Calculated properties

## CsK2AuO2 (Pnnm)
hybrid DFT (HSE06) results
computed band-gap energy: 2.97 eV

## Li3GaAl2O6 (Pna2_1)
DFT (r2SCAN) results
computed band-gap energy: 5.20 eV

## Rh2FeIn (P4/mmm)
DFT (r2SCAN) results
computed band-gap energy: 0.00 eV

## Ag2AuI3 (C2)
DFT (r2SCAN) results
computed band-gap energy: 2.22 eV

## VReO6 (I4)
hybrid DFT (HSE06) results
computed band-gap energy: 1.69 eV

## CsHBr2 (Pnma)
hybrid DFT (HSE06) results
computed band-gap energy: 5.83 eV

## Nd2Ti2O7 (I4/mmm)
hybrid DFT (HSE06) results
remark: 4f levels left out
computed band-gap energy: 3.87 eV

## BaTb2ZnO5 (Pnma)
hybrid DFT (HSE06) results
remark: 4f levels left out
computed band-gap energy: 4.63 eV